Compound & Space group & Case & Theory & Remark & Result \\
\hline
Ta2W7 & P-3m1 & - & DFT (r2SCAN) & - & phonon-limited resistivity at 300 K 5 μΩ cm \\
CoMgGe & No. 129 & biaxial ε$_{∥}$ = +1.5%, (001) plane & hybrid DFT (HSE06) & - & lowest optical phonon at the zone centre (negative if imaginary) 148.0 cm⁻¹ \\
B$_{2}$Ga$_{4}$As$_{3}$Sb$_{3}$ & No. 156 & - & DFT (r2SCAN) & metallic, and in good metals electrons carry most of the heat; the lattice part leaves out scattering by electrons, so may be too high & lowest optical phonon at the zone centre (negative if imaginary) 36.02 cm⁻¹; mean lattice thermal conductivity at 300 K 4.398 W/(m K); lattice thermal conductivity across the c axis at 300 K 4.072 W/(m K); mean lattice thermal conductivity at 300 K with a single isotope of each element 4.430 W/(m K) \\
PdNiPt$_{8}$ & No. 83 & biaxial ε$_{∥}$ = +0.8%, (001) plane & DFT (r2SCAN) & - & strain normal to the (001) plane -1.056 % \\
GaInAg$_{2}$SeTe$_{3}$ & No. 1 & at 6 GPa & DFT (r2SCAN) & doubtful: this method may have relaxed the cell to another structure than the given one & volume 27 Å³ per atom \\
GaSb3As4 & P-3m1 & on the lattice of GaAl3As4 & DFT (r2SCAN) & - & density of states within about 0.2 eV of the Fermi level 0.375 states/eV per atom \\
AlPS2Se2 & P1 & - & AFQMC & - & cohesive energy 3.641 eV/atom \\
Mn$_{2}$NbTa & No. 123 & - & RPA@PBEsol & doubtful: it includes the strain energy of another functional's geometry & formation energy -0.2 eV per atom \\
GaNiAs & No. 216 & - & DFT (PBEsol) & - & density of states within about 0.2 eV of the Fermi level 0.329 states/eV per atom; mean Fermi velocity 6.929 10⁵ m/s; shear modulus (Hill average) 33.88 GPa; Young's modulus (Hill average) 93.08 GPa; elastic constant C11 161.9 GPa; elastic constant C12 103.2 GPa \\
InZnCuBa & No. 160 & - & PET-OMAD-S (machine-learned potential) & - & shear modulus (Hill average) 13.69 GPa; Young's modulus (Hill average) 37.17 GPa; elastic constant C11 73.81 GPa; elastic constant C12 41.11 GPa; elastic constant C13 25.42 GPa; elastic constant C33 64.37 GPa \\
ZnPtSi & No. 216 & - & vdW-DF-cx & - & formation energy -0.3 eV per atom \\
Ca2SeS & R-3m & - & DFT (r2SCAN) & - & calculated band gap 2.6 eV \\